{"formula": "Sc-Rh-In compound Sc2RhIn8", "sg": "P4/mmm", "case": "neutral indium vacancy (site 2 of 3), 33-atom cell, from the pure elements", "xc": "r²SCAN", "formation energy [eV]": 0.85}